Formula, Functional, "Shortest Si-W distance (adsorbate Si, surface W) [angstrom]", "Shortest H-W distance (adsorbate H, surface W) [angstrom]", Adsorbate Si–H bond length [angstrom], Adsorbate Si–Br bond length [angstrom]
SiHBr* on W(110), rev-vdW-DF2, 2.46, 1.83, 1.74, 2.23